{"formula": "H|Si3|NC at +1.5% strain with 16×10¹² holes per cm²", "xc": "VASP (PBE, rigid bands)", "bandgap Stark shift [meV]": -41, "gate bias (VG) [V]": -1.52, "capacitive equivalent thickness [nm]": 1.75}
{"formula": "Br|Si2|CH3 at −1% strain with 19×10¹² electrons per cm²", "xc": "Our DFT code (LDA, rigid bands)", "bandgap Stark shift [meV]": 23, "capacitive equivalent thickness [nm]": 1.41}
{"formula": "H|Ge1Si1|H at −2.8% strain with 16.5×10¹² holes per cm²", "xc": "VASP (PBE, rigid bands)", "bandgap Stark shift [meV]": 62}